Calculated properties

| formula | symmetry | system | functional | result | observed |
|---|---|---|---|---|---|
| Cu3 Ga1 S4 | P222_1 | (120) surface plane | DFT (r2SCAN) | surface energy γ 0.55 J m-2 | - |
| Ba1 Mn1 O3 | P6_3cm | - | r2SCAN+U | ρ_calc 5.79 g/cm3; E_hull (compound itself excluded from the hull) -27 meV/atom | Ba1 Mn1 O3 (β, hexagonal, P63/mmc): density = 6.07 g/cm³ (pycnometry) |
| H3 Ni1 Sm1 | Cmcm | - | DFT (r2SCAN) | ρ_calc 7.10 g/cm3; E_hull (compound itself excluded from the hull) 19 meV/atom; density of states at the Fermi energy 0.16 per eV per atom | - |
| orthorhombic WO2 | - | temperature: 300 | Boltzmann equation in r2SCAN | r²SCAN-calculated mean κ_ph at 300 K 26.3 W/mK; lowest directional κ_L at 300 K (r2SCAN, phonon BTE) 20.85 W/mK; κ_L anisotropy (max/min) at 300 K from the r²SCAN phonon BTE 1.48; average relative linewidth ⟨Γ/ω⟩ at 300 K from the r2SCAN phonon Boltzmann equation 0.50 %; off-diagonal share of the lattice thermal conductivity at 300 K from r2SCAN Boltzmann transport 0.87 % | - |
| Ge3 La5 N1 | P6_3/mcm | temperature: 300, bands: hse06, doping: 20 | Boltzmann transport at a constant relaxation time (r2SCAN's bands fitted to HSE06's, with spin-orbit coupling) | constant-relaxation-time thermoelectric power for 10²⁰ holes/cm³ at 300 K 66 uV/K; p-type conductivity mass at 300 K and a doping level of 10²⁰ cm⁻³ 0.37 m_0; Fermi surface complexity factor at 300 K for a hole concentration of 10²⁰ cm⁻³ 2.7 | - |
| CaCu6O8 | Fm-3m | - | DFT (r2SCAN) | bulk modulus B 141 GPa | - |
| Hf1 N4 Sr1 Zr2 | R3m | - | the Boltzmann equation for a metal (r2SCAN, scaled by Ziman's formula, with PBEsol's spin-orbit correction) | Ziman resistivity ρ_e-ph at T = 77 K (r²SCAN plus SOC correction, if any) 3.60 μΩ·cm | - |
| Cu1 O4 Tl2 | I4_1/a | - | r2SCAN+U | modulus of rigidity (G) 32 GPa; modulus of elasticity in tension 86 GPa | - |